Calculated properties

Calculations on rutile hafnium dioxide(110) (10.4 Å film) with r2SCAN+rVV10 yield an E_vac − E_VBM of 7.21 eV.